DFT results

compound & symmetry & method & remark & E$_{mix}$ (ref. CsAuC$_2$ and KAuC$_2$, both P4/mmm) [meV per atom] \\
\hline
Au$_3$K$_2$CsC$_6$ & No. 12 & WC & doubtful: it includes the strain energy of another functional's geometry & 13.43 \\